Simulation summary

DFT (PBEsol) run on anatase HfO2 finished: energy relative to the Pca21 structure = 19.65 meV/atom